formula	symmetry	functional	result
La8Mg2Al	C2/m	r2SCAN	single-crystal elastic constant C44 18.0 GPa; single-crystal elastic constant C55 11.5 GPa; single-crystal elastic constant C66 16.6 GPa; single-crystal elastic constant C15 -4.8 GPa; single-crystal elastic constant C25 7.8 GPa; single-crystal elastic constant C35 -2.8 GPa
monoclinic Hf$_{4}$Rh$_{5}$Pt	C2/m, monoclinic	r2SCAN	single-crystal elastic constant C44 74.9 GPa; single-crystal elastic constant C55 79.7 GPa; single-crystal elastic constant C66 83.7 GPa; single-crystal elastic constant C15 14.6 GPa; single-crystal elastic constant C25 10.2 GPa; single-crystal elastic constant C35 -15.5 GPa
monoclinic Ba$_{2}$Al$_{2}$Ge$_{3}$	C2/m, monoclinic	r2SCAN	single-crystal elastic constant C11 97.4 GPa; single-crystal elastic constant C12 19.6 GPa; single-crystal elastic constant C13 23.9 GPa; single-crystal elastic constant C22 78.5 GPa; single-crystal elastic constant C23 34.0 GPa; single-crystal elastic constant C33 79.6 GPa
orthorhombic ScOs$_{3}$B$_{4}$	Cmcm, orthorhombic	r2SCAN	single-crystal elastic constant C44 163 GPa; single-crystal elastic constant C55 154 GPa; single-crystal elastic constant C66 224 GPa
TbMn2O5	Pbam	r²SCAN+U	single-crystal elastic constant C11 211 GPa; single-crystal elastic constant C12 112 GPa; single-crystal elastic constant C13 123 GPa; single-crystal elastic constant C22 373 GPa; single-crystal elastic constant C23 122 GPa; single-crystal elastic constant C33 366 GPa
Rh3Zn5	Cmmm	r2SCAN	single-crystal elastic constant C44 48.3 GPa; single-crystal elastic constant C55 90.7 GPa; single-crystal elastic constant C66 113 GPa
C8H18N2O12Se2V2	P-1	r²SCAN+U+rVV10	single-crystal elastic constant C24 0.0 GPa; single-crystal elastic constant C25 2.8 GPa; single-crystal elastic constant C26 -3.1 GPa; single-crystal elastic constant C34 -2.3 GPa; single-crystal elastic constant C35 5.3 GPa; single-crystal elastic constant C36 -0.2 GPa
hureaulite (Mn$_{5}$(HPO$_{4}$)$_{2}$(PO$_{4}$)$_{2}$·4H$_{2}$O)	-	r²SCAN+U	single-crystal elastic constant C46 -5.9 GPa
orthorhombic Zr$_{4}$ZnO$_{2}$	Cmcm, orthorhombic	r2SCAN	single-crystal elastic constant C11 242 GPa; single-crystal elastic constant C12 127 GPa; single-crystal elastic constant C13 114 GPa; single-crystal elastic constant C22 221 GPa; single-crystal elastic constant C23 118 GPa; single-crystal elastic constant C33 278 GPa
La2PdCu3	Fmmm	r2SCAN	single-crystal elastic constant C11 85.5 GPa; single-crystal elastic constant C12 55.8 GPa; single-crystal elastic constant C13 55.3 GPa; single-crystal elastic constant C22 113 GPa; single-crystal elastic constant C23 94.4 GPa; single-crystal elastic constant C33 115 GPa
orthorhombic ordered Ta$_{1.5}$Nb$_{0.5}$Co	Fmm2, orthorhombic	r2SCAN	single-crystal elastic constant C11 387 GPa; single-crystal elastic constant C12 140 GPa; single-crystal elastic constant C13 157 GPa; single-crystal elastic constant C22 324 GPa; single-crystal elastic constant C23 225 GPa; single-crystal elastic constant C33 316 GPa
SrSn(AsO4)2	P-3	r2SCAN	single-crystal elastic constant C11 87.9 GPa; single-crystal elastic constant C12 24.8 GPa; single-crystal elastic constant C13 36.5 GPa; single-crystal elastic constant C33 78.5 GPa; single-crystal elastic constant C44 34.2 GPa; single-crystal elastic constant C14 3.1 GPa
orthorhombic HfCrSi	Pnma, orthorhombic	r2SCAN	single-crystal elastic constant C11 278 GPa; single-crystal elastic constant C12 103 GPa; single-crystal elastic constant C13 51.8 GPa; single-crystal elastic constant C22 174 GPa; single-crystal elastic constant C23 86.9 GPa; single-crystal elastic constant C33 284 GPa
PbP7	P21/c	r2SCAN	single-crystal elastic constant C44 18.4 GPa; single-crystal elastic constant C55 22.4 GPa; single-crystal elastic constant C66 15.0 GPa; single-crystal elastic constant C15 -0.2 GPa; single-crystal elastic constant C25 4.2 GPa; single-crystal elastic constant C35 5.2 GPa
monoclinic V$_{2}$Ru$_{3}$Ir$_{3}$	Pm, monoclinic	r2SCAN	single-crystal elastic constant C11 593 GPa; single-crystal elastic constant C12 180 GPa; single-crystal elastic constant C13 185 GPa; single-crystal elastic constant C22 604 GPa; single-crystal elastic constant C23 202 GPa; single-crystal elastic constant C33 558 GPa
Ca6Ge2O	P21/c	r2SCAN	single-crystal elastic constant C11 82.3 GPa; single-crystal elastic constant C12 21.0 GPa; single-crystal elastic constant C13 25.7 GPa; single-crystal elastic constant C22 48.2 GPa; single-crystal elastic constant C23 14.4 GPa; single-crystal elastic constant C33 84.1 GPa
orthorhombic Sr$_{3}$Al$_{2}$N$_{4}$	Pnna, orthorhombic	r2SCAN	single-crystal elastic constant C44 33.6 GPa; single-crystal elastic constant C55 48.6 GPa; single-crystal elastic constant C66 41.0 GPa
orthorhombic MgNiIn	Fddd, orthorhombic	r2SCAN	single-crystal elastic constant C44 18.7 GPa; single-crystal elastic constant C55 26.2 GPa; single-crystal elastic constant C66 56.5 GPa
Gd2Zn(SO4)2(TeO3)2	P-1	r2SCAN	single-crystal elastic constant C11 107 GPa; single-crystal elastic constant C12 23.3 GPa; single-crystal elastic constant C13 40.0 GPa; single-crystal elastic constant C22 100 GPa; single-crystal elastic constant C23 35.5 GPa; single-crystal elastic constant C33 78.6 GPa
triclinic Mn$_{3}$O$_{5}$	P$\bar{1}$, triclinic	r²SCAN+U	single-crystal elastic constant C45 -2.5 GPa; single-crystal elastic constant C46 7.1 GPa; single-crystal elastic constant C56 12.7 GPa
hexagonal V$_{3}$S$_{4}$	P6$_{3}$/m, hexagonal	r2SCAN	single-crystal elastic constant C11 106 GPa; single-crystal elastic constant C12 28.3 GPa; single-crystal elastic constant C13 32.2 GPa; single-crystal elastic constant C33 123 GPa; single-crystal elastic constant C44 60.8 GPa
monoclinic K$_{3}$PuO$_{4}$(OH)$_{2}$·2H$_{2}$O	P2$_{1}$/c, monoclinic	r2SCAN	single-crystal elastic constant C46 1.8 GPa
Ba3In2Al2	C2/m	r2SCAN	single-crystal elastic constant C11 54.6 GPa; single-crystal elastic constant C12 15.6 GPa; single-crystal elastic constant C13 16.2 GPa; single-crystal elastic constant C22 49.4 GPa; single-crystal elastic constant C23 13.9 GPa; single-crystal elastic constant C33 56.8 GPa
orthorhombic Dy$_{4}$Ni$_{13}$C$_{4}$	Cmmm, orthorhombic	r2SCAN	single-crystal elastic constant C11 287 GPa; single-crystal elastic constant C12 142 GPa; single-crystal elastic constant C13 106 GPa; single-crystal elastic constant C22 271 GPa; single-crystal elastic constant C23 114 GPa; single-crystal elastic constant C33 284 GPa